First-principles data

* fcc Ir Σ3(111)[1-10] symmetrical tilt grain boundary with Ti solute, areal solute density 1/0.77 nm⁻²: r2SCAN meta-GGA (remark: this method missed its lab check) min E_seg vs. substitutional solute in bulk Ir (E_seg < 0: segregation favored) -0.14 eV